Task: estimate the r2SCAN+D3(BJ) result for BiSc₂SbSe₆ (Cm, No. 8).
Answer: mean electron mass 0.64 m_e